Simulation summary

An In atom (bonded to 5 O at 2.03 to 2.32 Å) in amorphous InGaZnO4 of low density (4.75 g/cm³) (defect-free, quenched sample 4) was studied in LAK on r²SCAN geometries (remark: such values missed their lab check, which had only other elements; a learned potential made the glass), where its C_Q(¹¹⁵In) equals 281 MHz.
Mg interstitial at the 30° Shockley partial dislocation in Si (silicon) in Fd-3m, #227 (Burgers vector 1/6⟨112⟩, line along ⟨110⟩, glide plane (111), core structure: glide set, with its core atoms paired along the line, one defect per 15.4 Å of line) was studied in HSE06 on r²SCAN geometries (remark: not checked against measurements), where its ground-state charge of the core-segregated defect with EF at the middle of the band gap equals 1 e, its equilibrium charge state q in the bulk for EF = E_VBM + Eg/2 equals 2 e, its +2/+1 charge-state transition energy at the dislocation core, referenced to the bulk valence band edge equals 0.50 eV, its +1/0 charge-state transition energy at the dislocation core, referenced to the bulk valence band edge equals 0.90 eV and its ε(+2/+1) − E_VBM in the bulk equals 0.92 eV.
Within PBEsol ΔSCF on r²SCAN+rVV10 geometries, a C atom (in C2H5Cl3Ta; bonded to 3 H and C) of the adsorbed product of the step O-TaCl4* + BEt3 → O-TaEtCl3* + BEt2Cl (earlier: TaCl5 binds at O-H and loses Cl as HCl) on (101) surface of α-cristobalite SiO2 with a single-silanol density of 4.9 nm⁻² (areal coverage of 0.61 per square nanometer) (remark: its lab check passed, but had no case like this; the product may have lower forms) is found to have a C 1s binding energy (referenced to the vacuum level of the adsorbate-free surface, calibrated to one measured line) of 290.29 eV.
the oxidative addition reaction Rh(CH2CHCH2)(CO)2 + SiH2Cl2 → Rh(CH2CHCH2)(SiH2Cl)Cl(CO)2 in the gas phase was studied in transition-state theory with Eckart tunneling on PW6B95-D3(BJ)//ωB97X-D3(BJ) (remark: the same calculation in ωB97M-V missed its lab check on rates; may be far slower at low pressure), where its log₁₀[k∞(100 °C)/(cm³ molec⁻¹ s⁻¹)] equals -25.5, its log₁₀[k∞(200 °C)/(cm³ molec⁻¹ s⁻¹)] equals -23.4, its log₁₀[k∞(300 °C)/(cm³ molec⁻¹ s⁻¹)] equals -22.0 and its log₁₀[k∞(400 °C)/(cm³ molec⁻¹ s⁻¹)] equals -20.9.